Calculated properties

formula  space group  system  functional  remark  result
a free-standing (011) film of 8 cation layers cut from polar orthorhombic (Pca21) Hf0.5Zr0.5O2  -  polar axis c, Hf and Zr in alternate planes, with 2 × (O replaced by 2 F) on each face per 37 Å² cell  one-shot HSE06 on r²SCAN+rVV10 orbitals and geometries  not checked against measurements; includes the effect of the field from its faces' net charge  surface excess energy per unit area, averaged over the top and bottom surfaces and referenced to the crystal and free HF and H2O at 0 K -0.325 J m-2; E_rel w.r.t. bulk monoclinic P21/c, HF(g) and H2O(g) at 0 K -29.0 meV per cation
elementary step CH3CH(CH3)N* → CH3C(CH3)N* + H* at the Al/Ni-terminated (110) surface of NiAl  -  -  r²SCAN+rVV10//rev-vdW-DF2  not checked against measurements  reaction energy for separately adsorbed reactants and products 0.15 eV
AlRh  Pm-3m  off-center C_Rh  PBEsol + defect scattering theory  not checked against measurements; may not be converged with the cell's size  specific residual resistivity (dilute limit) 36.0 μΩ cm per at.%
the gas-phase reaction Zr(NH2)(OMe)3 → Zr(NH2)(OMe)2 + OMe  -  -  CCSD(T)//PBE0-D3(BJ)  not checked against measurements  BDE at 298 K 471.6 kJ/mol